Computed values

* HfTe4 (space group P4/mcc): r2SCAN meta-GGA (remark: without scattering by electrons; metallic, and in good metals electrons carry most of the heat; the lattice part leaves out scattering by electrons, so may be too high) κ_el at 300 K from the Wiedemann–Franz relation 9.30 W/m-K, aa component of the lattice thermal conductivity tensor at 300 K (BTE with r2SCAN force constants) 2.45 W/m-K, lattice thermal cond. κ_latt ∥ b (T = 300 K, r2SCAN, Boltzmann eq.) 2.45 W/m-K, lattice thermal conductivity along the c axis at 300 K (BTE, r2SCAN) 4.01 W/m-K, direction-averaged phonon thermal conductivity of the isotopically pure crystal at 300 K from the Boltzmann transport equation with r2SCAN 3.00 W/m-K, lattice thermal conductivity along the most conductive direction at 300 K (BTE, r2SCAN) 4.01 W/m-K
* In3 O6 Sn1 (space group R-3): r2SCAN meta-GGA (remark: without scattering by electrons; metallic, and in good metals electrons carry most of the heat; the lattice part leaves out scattering by electrons, so may be too high) κ_el at 300 K from the Wiedemann–Franz relation 44.00 W/m-K, aa component of the lattice thermal conductivity tensor at 300 K (BTE with r2SCAN force constants) 4.77 W/m-K, lattice thermal cond. κ_latt ∥ b (T = 300 K, r2SCAN, Boltzmann eq.) 4.77 W/m-K, lattice thermal conductivity along the c axis at 300 K (BTE, r2SCAN) 3.96 W/m-K, direction-averaged phonon thermal conductivity of the isotopically pure crystal at 300 K from the Boltzmann transport equation with r2SCAN 4.51 W/m-K, lattice thermal conductivity along the most conductive direction at 300 K (BTE, r2SCAN) 4.77 W/m-K